DFT results

We ran HSE06 with spin-orbit coupling on pyrope (Mg₃Al₂Si₃O₁₂) (using the r²SCAN-relaxed structure) and found that its calculated minimum direct energy gap is 7.10 eV. In the lab, Mg3Al2Si3O12 (Ia-3d) shows a band gap of 8.7 eV (pyrope, 300 K, normal-incidence specular reflectance).